First-principles data

Compound  System  Theory  Remark  (0/2-) CTL below the CBM [eV]  (0/2-) CTL above the VBM [eV]
interstitial O in amorphous InGaZnO4 of low density (4.75 g/cm³)  at a site where it rests at charge 0 as a peroxide ion, with O bonded to Ga at 1.91 Å, Zn at 2.03 Å, and O bonded to Ga at 1.89 Å, Zn at 2.20 Å  HISS  a learned potential made the glass; not checked against measurements, and a related check on crystals missed; one site in one model  1.31  2.30